{"compound": "C15 ZrZn2", "space_group": "Fd-3m", "system": "at 4 GPa", "lab value": "ZrZn2 (MgCu2 type (C15), Fd-3m) at ambient pressure: a = 7.394 Å; ZrZn2 (cubic, Fd-3m) at ambient pressure: density = 7.16 g/cm³", "method": "DFT-r2SCAN", "lattice parameter a [Å]": 7.265, "density ρ [g/cc]": 7.689, "mean nearest-neighbor separation [Å]": 2.717, "shortest center-to-vertex distance in the Zn coordination polyhedron [Å]": 2.569, "maximum first-shell bond length around zinc [Å]": 2.569, "ΔV/V0 [%]": -3.207}